r2SCAN predicts that RhNiSe$_6$ (space group P$\bar{1}$, no. 2) has a hole mass (at 4° from the normal to the bc plane) of 1.6 m_e, a hole mass (at 20° from [011]) of 3.0 m_e and a hole mass (at 19° from b) of 7.8 m_e.

r2SCAN+rVV10 predicts that Ca$_2$NaCl$_5$ (space group Cmcm, no. 63) has a computed band gap of 5.89 eV.

r2SCAN gives RbAgInF6 (space group C2) an electron mass (along b) of 19 m_e and an electron mass (at 18° from the normal to the bc plane) of 22 m_e.

r2SCAN gives RhNiCuS$_4$ (space group Imma, no. 74) a permittivity at 633 nm (ε1) of 9.0 and a permittivity at 633 nm (ε2) of 12.

r2SCAN gives Ni$_4$HfCaSi$_4$ (space group P4/mmm, no. 123) a width of hyperbolic range of 0.00 eV and a mean interband ε2 from 800 to 2500 nm of 33.

r2SCAN predicts that AlPd$_9$Ta$_2$ (space group P4/mmm, no. 123) has a volume of 15.0 Å³/atom.

r2SCAN+rVV10 predicts that Bi$_4$Sc$_5$ (space group I4/m, no. 87) has a states at Fermi level with spin-orbit coupling of 0.49 per eV per atom.

r2SCAN shifted to the HSE06 gap predicts that Cd$_3$Sr$_4$Li$_2$P$_6$ (space group Cmcm, no. 63) has a refractive index at 589 nm (along a) of 3.35, a refractive index at 589 nm (along b) of 3.80 and a refractive index at 589 nm (along c) of 3.26.

r2SCAN + spin-orbit coupling predicts that CoThSb (space group F$\bar{4}$3m, no. 216) has a valence spin splitting of 320 meV and a conduction spin splitting of 0.00 meV.

r2SCAN+U predicts that A-type cerium sesquioxide has a largest spin moment within a sphere of 0.92 μB.

r2SCAN predicts that Zn$_5$NbTi$_6$ (space group Cmmm, no. 65) has a formation energy of -0.19 eV/atom.

r2SCAN predicts that AgPtPdY (space group Pmmm, no. 47) has a states at the Fermi level of 0.18 per eV per atom.

r2SCAN predicts that AuFeMn$_2$N (space group P4/mmm, no. 123) has an interband ε2 (0.5 eV) of 26, an interband ε2 (0.75 eV) of 24, an interband ε2 (1 eV) of 24, an interband ε2 (1.25 eV) of 19, an interband ε2 (1.5 eV) of 19 and an interband ε2 (2 eV) of 18.

r2SCAN gives AuCaGe$_2$ (space group Cmcm, no. 63) an absorption of a small sphere in water (400 to 700 nm) of 19 μm²/μm³ and an absorption of a small sphere in water (700 to 1350 nm) of 6.2 μm²/μm³.

r2SCAN predicts that Ta$_4$Ba$_3$O$_{12}$ (space group Im$\bar{3}$m, no. 229) has a plasma frequency of 3.67 eV, a rms Fermi velocity of 6.18 ×10⁵ m/s and a resistivity times mean free path of 22.8 ×10⁻¹⁶ Ω m².

r2SCAN gives Rh$_3$NaFr$_2$F$_{12}$ (space group R$\bar{3}$m, no. 166) an electron effective mass of 4.70 m_e.